DFT results

At the r2SCAN level, a neutral indium vacancy defect (VIn) (6-fold site) in Cd1 In4 O8 Zn1 in C2/m, monoclinic (28-atom cell, from the pure elements) shows a formation energy E<sub>f</sub> of 9.10 eV.
At the PBEsol+D3(BJ) level, Al2 As3 B1(010) surface in Imm2, orthorhombic (11.4 Å film) (remark: doubtful: it includes the strain energy of another functional's geometry) shows a surface formation energy of 1.31 J/m².
At the optB88-vdW level, palladium substituting for molybdenum (PdMo) (site 1 of 2) in δ-molybdenum mononitride in P6<sub>3</sub>mc, hexagonal (1 in 16) shows a density of electronic states g(E) within roughly 0.4 eV on either side of the Fermi level of 0.402 states/eV per atom.
At the MACE-MPA-0 (machine-learned potential) level, Cd2 Mg2 Se1 Te3 in C2, monoclinic shows a G<sub>Hill</sub> of 12.90 GPa, a Young's modulus (Voigt–Reuss–Hill average) of 34.47 GPa, a maximum zone-centre phonon frequency ω<sub>max</sub> of the modelled cell of 247.3 cm⁻¹, a MgCdSe<sub>2</sub>–MgCdTe<sub>2</sub> mixing energy (I-42d endmembers as reference) of 5.327 meV atom⁻¹, a VRH Poisson's ratio of 0.336 and an aggregate compressional wave velocity V<sub>P</sub> of 3.397 km s⁻¹.
According to BEEF-vdW, Co2 Ni1 Pt6(010) surface in Fmmm, orthorhombic (11.2 Å film) (remark: doubtful: it includes the strain energy of another functional's geometry) has a surface formation energy of 1.56 J/m².
According to PBEsol, yttrium substituting for plutonium (YPu) in plutonium trihydride in P6<sub>3</sub>/mmc, hexagonal (1 in 6) (remark: not the ground state) has a density of electronic states g(E) within roughly 0.4 eV on either side of the Fermi level of 1.083 states/eV per atom, a spin polarisation near the Fermi level of 96.35 %, a M<sub>tot</sub> per cell of 24.74 μ_B and a largest single-site spin moment (m<sub>max</sub>) of 3.937 μ_B.
According to r2SCAN, the (100) surface of HfTi2C in Cmmm (11.4 Å film) has a mean nearest-neighbour distance of 2.129 Å, a separation of the film's two opposite outermost atomic planes of 9.464 Å and a minimum nearest-neighbour distance of 2.074 Å.
According to DD-RSH-CAM, Cu1 F4 Sr1 in I4/mcm, tetragonal (remark: doubtful) has a calculated widest band gap in the vicinity of the Fermi level of 11.10 eV.
According to HSE06+D3, a sheet of Hf2SnS4Se2 in Cm (2 layers) (remark: doubtful) has a conduction band minimum below the vacuum level of 5.20 eV.
At the PBEsol level, germanium substituting for silicon (GeSi) in La4 Sb1 Si2 in I-42d, tetragonal (1 in 8) shows a density of electronic states g(E) within roughly 0.4 eV on either side of the Fermi level of 0.703 states/eV per atom.
According to HSE06, scandium substituting for barium (ScBa) (10-fold site) in tribarium silicate in I4/mcm, tetragonal (1 in 12) (remark: doubtful: it includes the strain energy of another functional's geometry) has a substitutional energy of 1.14 eV.
According to PBEsol, the (001) surface of La3Ni2Si3 in Cmcm (7.6 Å film) has a density of electronic states g(E) within roughly 0.2 eV on either side of the Fermi level of 1.348 states/eV per atom.